- Al6 Os1 Re1 U4 (P-3m1): PBEsol D(E) averaged from about 0.4 eV below to about 0.4 eV above EF 1.622 states/eV per atom, spin polarisation in the vicinity of the Fermi level 41.01 %, highest Gamma-point phonon wavenumber of the calculated cell 483.7 cm^-1, max. atomic spin moment ms 1.814 Bohr magnetons
- In3 Ni2 (P-3m1): optB88-vdW D(E) averaged from about 0.4 eV below to about 0.4 eV above EF 0.345 states/eV per atom
- As1 Co1 Pd5 (P4/mmm): r2SCAN D(E) averaged from about 0.4 eV below to about 0.4 eV above EF 0.418 states/eV per atom, max. atomic spin moment ms 2.481 Bohr magnetons
- Sr2RuGa (R3m), neutral Ga-on-Ru antisite, 28-atom cell: PBEsol D(E) averaged from about 0.4 eV below to about 0.4 eV above EF 0.725 states/eV per atom
- Ge1 Mo1 Si1 (I4mm): r2SCAN D(E) averaged from about 0.4 eV below to about 0.4 eV above EF 0.132 states/eV per atom
- Au1 Cu1 Ga1 Sc1 (F-43m): r2SCAN+SOC D(E) averaged from about 0.4 eV below to about 0.4 eV above EF 0.332 states/eV per atom
- C6 Si5 W1 (P2), phosphorus dopant on a carbon site (next to 3 Si and 1 W), sublattice concentration 1/12: r2SCAN+SOC D(E) averaged from about 0.4 eV below to about 0.4 eV above EF 0.300 states/eV per atom
- As3 Ga1 Hf2 (P-4m2), mercury dopant on a gallium site, sublattice concentration 1/8: HSE06 D(E) averaged from about 0.4 eV below to about 0.4 eV above EF 0.279 states/eV per atom
- Al1 Au1 Ta2 (P4/mmm), indium dopant on an aluminum site, sublattice concentration 1/8: r2SCAN D(E) averaged from about 0.4 eV below to about 0.4 eV above EF 0.529 states/eV per atom
- Al2 Co1 Cu1 Ni1 (P3m1), neutral interstitial cobalt, 30-atom supercell: WC D(E) averaged from about 0.4 eV below to about 0.4 eV above EF 0.624 states/eV per atom
- As1 C2 In1 Ta4 (P-6m2): r2SCAN-L D(E) averaged from about 0.4 eV below to about 0.4 eV above EF 0.381 states/eV per atom
- Fe7 Ni2 Pt3 (P2/m): HISS (remark: doubtful: the cells may be in different spin or electronic states, so their differences needn't come from the stated change) D(E) averaged from about 0.4 eV below to about 0.4 eV above EF 0.299 states/eV per atom, spin polarisation in the vicinity of the Fermi level -52.49 %, max. atomic spin moment ms 3.417 Bohr magnetons
- In1 Sb4 Te7 (P-3m1), neutral boron interstitial, 36-atom supercell: r2SCAN+D3(BJ) D(E) averaged from about 0.4 eV below to about 0.4 eV above EF 0.224 states/eV per atom
- Ga1 Sc1 Zn2 (P4/mmm): GAM D(E) averaged from about 0.4 eV below to about 0.4 eV above EF 0.557 states/eV per atom
- In3 Se2 (Fdd2): rev-vdW-DF2 D(E) averaged from about 0.4 eV below to about 0.4 eV above EF 0.249 states/eV per atom
- Co1 Pd1 Si1 (P4/nmm), germanium dopant on a silicon site, sublattice concentration 1/8: HSE06 D(E) averaged from about 0.4 eV below to about 0.4 eV above EF 0.408 states/eV per atom
- Al1 Au1 (Pnma), iron dopant on a gold site, 12.5% Fe substitution: HSE06 (remark: doubtful: it relaxed to a cell whose proportions differ from the given one's by over 8%) D(E) averaged from about 0.4 eV below to about 0.4 eV above EF 0.183 states/eV per atom, spin polarisation in the vicinity of the Fermi level -8.88 %, net magnetic moment of the simulation cell (spin only) 2.816 Bohr magnetons, max. atomic spin moment ms 2.953 Bohr magnetons
- PtCoO2 delafossite: r2SCAN+rVV10 D(E) averaged from about 0.4 eV below to about 0.4 eV above EF 0.154 states/eV per atom
- Hf1 N6 Ti3 Zr2 (P2/m): N12 D(E) averaged from about 0.4 eV below to about 0.4 eV above EF 0.455 states/eV per atom
- Ga1 Pd1 Sr1 (P-62m): HSE06 D(E) averaged from about 0.4 eV below to about 0.4 eV above EF 0.432 states/eV per atom
- Co4 Ni2 Pd5 Pt1 (P1): HSE06 D(E) averaged from about 0.4 eV below to about 0.4 eV above EF 0.322 states/eV per atom, spin polarisation in the vicinity of the Fermi level -27.75 %, max. atomic spin moment ms 2.305 Bohr magnetons
- Ca2 P4 Sn1 Zr1 (P2/m): GAM D(E) averaged from about 0.4 eV below to about 0.4 eV above EF 0.245 states/eV per atom
- MgY2Sc (P4mm), neutral Mg-on-Sc antisite, 32-atom cell: r2SCAN D(E) averaged from about 0.4 eV below to about 0.4 eV above EF 1.305 states/eV per atom
- Hf4ZrSe8Te2 (P3m1), neutral Te-on-Se antisite (site 3 of 8), 45-atom cell: rev-vdW-DF2 D(E) averaged from about 0.4 eV below to about 0.4 eV above EF 0.199 states/eV per atom